| Compound | Space group | Theory | Theoretical E_g [eV] |
|---|---|---|---|
| CaNi3Pd2 | P6/mmm | DFT (r2SCAN) | 0.00 |
| K2HgI4 | Fd-3m | hybrid DFT (HSE06) | 2.64 |
| Sr2Ag3Bi3S8 | R-3m | hybrid DFT (HSE06) | 1.32 |
| RbPb | C2/c | hybrid DFT (HSE06) | 0.65 |
| LaPdGe | C2/m | DFT (r2SCAN) | 0.00 |
| LiAl(SO4)2 | P1 | DFT (r2SCAN) | 7.15 |
| TlBiSe2 | R-3m | hybrid DFT (HSE06) | 0.60 |
| Se6Br3Cl | P1 | hybrid DFT (HSE06) | 2.20 |
| NaNiF5 | C2/c | r2SCAN+U | 0.60 |
| K2P4O11 | C2 | DFT (r2SCAN) | 5.98 |
| LiAsTe2 | Cc | DFT (r2SCAN) | 0.45 |
| Pb2La2O7 | Imma | DD-r2SCANH with spin-orbit coupling | 2.05 |